{"formula": "ZrCl4 adsorbed on a bare TiC(100) slab", "case": "molecularly adsorbed at 0.82 per nm²", "xc": "vdW-DF2", "minimum Zr-C distance between adsorbate Zr and surface C [angstrom]": 2.14}